First-principles data

formula  system  method  remark  WF [eV]
ordered GeS₁.₅Te₀.₅  2D form, both in-plane lattice constants changed by -1.6%  DFT-LDA  doubtful  5.3
Re₂S₂SeTe  2D form  DFT-LDA  doubtful  4.6
TiSSe  2D form  HSE  doubtful  5.3
SnZrS₂Se₂  2D form, both in-plane lattice constants changed by -1%  GGA-PBEsol  doubtful  6.0
AgSbGa₂S₅  2D form, both in-plane lattice constants changed by +2%  r²SCAN  doubtful: the k-mesh, or the interpolation on it, may be too coarse  4.0
GeBiSbTe₄  2D form, both in-plane lattice constants changed by +3.6%  DFT-LDA  doubtful  5.5
SnSeTe  2D form  rev-vdW-DF2  -  5.6
ReMo₂WS₈  2D form, uniaxial strain εxx = +2%, x ∥ shortest lattice vector  r²SCAN  -  4.3
WNI  2D form  PBEsol+SOC  -  3.4
AgF  2D form, both in-plane lattice constants changed by -1%  DFT-LDA  -  8.1
AmOI  2D form  r²SCAN  doubtful  5.7
SnTiSSe₃  2D form  DFT-LDA  -  6.1